First-principles data

Task: estimate the r2SCAN result for CuLaSi$_2$ in No. 63.
Answer: electrons per atom (filled shells, Si 3p) 2.9 and band centre from the Fermi level (filled shells, Si 3p) -3.62 eV

Q: What does r2SCAN give for Al$_2$ZnAg$_4$La in No. 166?
A: The interband ε2 (3 eV) is 11 and the interband ε2 (5 eV) is 5.5.

Q: What does r2SCAN give for Al$_3$In$_8$Ba$_3$ in No. 12?
A: The resistivity times mean free path along worst axis is 32.5 ×10⁻¹⁶ Ω m².

Q: What does r2SCAN give for AlAuNi in No. 107?
A: The states at the Fermi level is 0.36 per eV per atom.

Task: estimate the r2SCAN result for Sr4Ag3Au in Pmm2.
Answer: reflectance (450 nm) 56 %, reflectance (550 nm) 56 %, reflectance (633 nm) 61 % and reflectance (650 nm) 61 %

Task: estimate the HSE06 result for ScCs$_3$Cl$_6$ in No. 15.
Answer: calculated least direct gap 5.63 eV and calculated band gap with spin-orbit coupling 5.62 eV

Task: estimate the r2SCAN result for In7Sn3Bi2 in P2/m.
Answer: permittivity at 633 nm (ε1) -34 and permittivity at 633 nm (ε2) 22

Task: estimate the r2SCAN result for In$_2$Au$_{15}$Y$_2$ in No. 166.
Answer: mean Bader basin volume (Y) 16.5 Å³, mean Bader basin volume (Au) 20.5 Å³ and mean Bader basin volume (In) 19.1 Å³

Task: estimate the r2SCAN+rVV10 result for ordered BaBr$_{0.5}$Cl$_{1.5}$ in No. 115.
Answer: nearest neighbours (Ba–Cl) 3.17 Å and nearest neighbours (Ba–Br) 3.23 Å

Q: What does r2SCAN+rVV10 shifted to the HSE06 gap give for Dy$_5$C$_2$Br$_9$ in No. 14?
A: The refractive index at long wavelengths is 2.21, the electronic permittivity is 4.89, the refractive index at 589 nm is 2.29, the birefringence at long wavelengths is 0.077, the birefringence at 589 nm is 0.099 and the onset of direct absorption at 1 per μm is 1.78 eV.

Task: estimate the r2SCAN + spin-orbit coupling result for CdTiO3 in Pnma.
Answer: valence spin splitting 0.00 meV, valence spin splitting coefficient α 0.00 eV Å, conduction spin splitting 0.00 meV and conduction spin splitting coefficient α 0.00 eV Å

Task: estimate the r2SCAN result for ZnTi$_2$ZrC in No. 123.
Answer: quadrupole coupling size (Ti) 79.6 MHz, highest NQR line (Ti) 17.0 MHz, field gradient Vzz (Zn) 1.48 ×10²¹ V/m², field gradient's asymmetry (Zn) 0.01, quadrupole coupling size (Zn) 4.36 MHz and highest NQR line (Zn) 1.31 MHz

Q: What does r2SCAN+rVV10 give for RbSnSe2S in P-1?
A: The calculated band gap is 1.2 eV.

Q: What does r2SCAN give for IrZr$_3$S in No. 63?
A: The nearest neighbours (Zr–S) is 2.51 Å and the nearest neighbours (Zr–Ir) is 2.70 Å.

Q: What does r2SCAN give for Ag$_5$CuPd$_2$ in No. 55?
A: The formation energy is 0.0 eV/atom.

Task: estimate the r2SCAN result for Sc2ZrZn5 in Amm2.
Answer: interband ε2 (3 eV) 14 and interband ε2 (5 eV) 9.3